Calculated properties

[r2SCAN+rVV10] free-standing (010) slab of polar orthorhombic (Pca21) ZrO2 with 2 cation layers, top and bottom surfaces each losing 2 O per 27 Å² cell and gaining 2 F per O lost, polar direction c (remark: not checked against measurements; the film left that phase as it relaxed, and what it became depends on the search): mean bond length of F bound to 2 cations (at the surface) = 2.12 Å, mean Bader charge of F bound to 2 cations (at the surface) = -0.75 e, mean bond length of O bound to 3 cations (at the surface) = 2.08 Å, mean Bader charge of O bound to 3 cations (at the surface) = -1.29 e
[r2SCAN+rVV10] free-standing (111) slab of polar orthorhombic (Pca21) HfO2 with 2 cation layers, c as polar axis, F⁻ bound to the positive polar surface and F on O sites of the negative one, areal density 1 per 45 Å² each (remark: not checked against measurements): mean bond length of F bound to 2 cations (at the polarization's negative face) = 2.16 Å, mean Bader charge of F bound to 2 cations (at the polarization's negative face) = -0.78 e, mean bond length of O bound to 2 cations (at the polarization's negative face) = 1.99 Å, mean Bader charge of O bound to 2 cations (at the polarization's negative face) = -1.26 e, mean bond length of O bound to 3 cations (at the polarization's negative face) = 2.14 Å, mean Bader charge of O bound to 3 cations (at the polarization's negative face) = -1.33 e